Simulation summary

r2SCAN+rVV10 run on α-cristobalite SiO₂(101) surface with 4.9 single silanol groups per nm², band of the torsion of OH bonded to Si (mixed with the bend of SiH bonded to two N and O; the lower in wavenumber of 2 such; one mode per cell) at the reacting site after the step Hf-O-H* + SiH(NMe2)3 → Hf-O-SiH(NMe2)2* + HNMe2 (earlier: HfCl4 binds at O-H and loses Cl as HCl, then H2O replaces the grafted group's Cl with OH, releasing HCl (three times)), cell covering 1.6 square nanometres (remark: such values missed their lab check in r2SCAN+rVV10; the product may have lower forms) finished: ν̃_harm = 831 1/cm, harmonic frequency ω of the deuterated analog (D for H) = 645 1/cm